DFT results

HSE06@PBE predicts that the (11-20) surface of NaLaO2 in R-3m (7.3 Å film) has a CBM depth below vacuum of 1.1 eV.